{"formula": "Rb5AuI4", "sg": "I4/mmm", "xc": "r2SCAN+rVV10", "electron DOS effective mass [m_e]": 1.7, "conduction-band effective DOS at room temperature [cm^-3]": 5.3e+19, "ΔE to next CB [eV]": 0.99, "effective mass of a hole (m*_h) [m_e]": 3.3, "hole DOS mass m_dh [m_e]": 6.3, "hole effective density of states (Nv) at room temperature [cm^-3]": 4e+20}
{"formula": "RbCoF₃", "sg": "Cmcm", "xc": "r2SCAN+U", "mean Bader atomic volume of rubidium [Å³]": 22.9, "mean Bader atomic volume of cobalt [Å³]": 9.0, "mean Bader atomic volume of fluorine [Å³]": 13.7}
{"formula": "C₄H₈BF₄LiO", "sg": "P2₁/c", "xc": "r2SCAN+rVV10", "n(H 1s) per atom summed over filled states": 0.7, "VBM-referenced center of mass of the occupied H 1s partial DOS [eV]": -4.36, "n(B 2p) per atom summed over filled states": 0.8, "VBM-referenced center of mass of the occupied B 2p partial DOS [eV]": -6.99, "n(C 2p) per atom summed over filled states": 2.9, "VBM-referenced center of mass of the occupied C 2p partial DOS [eV]": -3.93}
{"formula": "ZrIn₂Sb", "sg": "P4mm", "xc": "r2SCAN meta-GGA", "density of states at the Fermi level with spin-orbit coupling [per eV per atom]": 0.41}
{"formula": "UWB₄", "sg": "Cmmm", "xc": "r2SCAN meta-GGA", "plasma frequency ω_p [eV]": 1.74, "r.m.s. Fermi speed [×10⁵ m/s]": 1.84, "ρ·λ [×10⁻¹⁶ Ω m²]": 31.9, "lowest Drude plasma frequency [eV]": 1.65, "plasma frequency along the direction where it is highest [eV]": 1.90, "ρλ along the most favorable axis [×10⁻¹⁶ Ω m²]": 27.8}
{"formula": "Ca₂Rh₃Cu", "sg": "R3̄m", "xc": "r2SCAN meta-GGA", "average net Bader charge per Ca atom [e]": 1.33, "average net Bader charge per Rh atom [e]": -0.81, "average net Bader charge per Cu atom [e]": -0.24}
{"formula": "YCu₂ScO₄", "sg": "P3̄m1", "xc": "r2SCAN meta-GGA", "distance to the convex hull [meV atom⁻¹]": 59, "E_coh per atom [eV/atom]": 5.96, "ρ [g cm⁻³]": 4.80}
{"formula": "Rb3Y2ZrS6", "sg": "C2/m", "xc": "r2SCAN+rVV10", "volume per atom [A^3/atom]": 25.7}
{"formula": "C₁₀H₁₈Cl₄CoN₂O₂", "sg": "P1̄", "xc": "r2SCAN+rVV10", "magnetisation μ_0M [T]": 0.090}
{"formula": "K₂GeTe₄", "sg": "P2₁/c", "xc": "r2SCAN+rVV10", "average net Bader charge per K atom [e]": 0.81, "average net Bader charge per Ge atom [e]": 0.42, "average net Bader charge per Te atom [e]": -0.51}
{"formula": "ordered Ba₁.₅Ca₀.₅Pb", "sg": "Ibam", "xc": "r2SCAN meta-GGA", "nearest-neighbour Ca–Pb distance [Å]": 3.31, "nearest-neighbour Ba–Pb distance [Å]": 3.48}
{"formula": "Ba₈Si₆Bi", "sg": "Pbcn", "xc": "r2SCAN meta-GGA", "computed E_g [eV]": 0.00}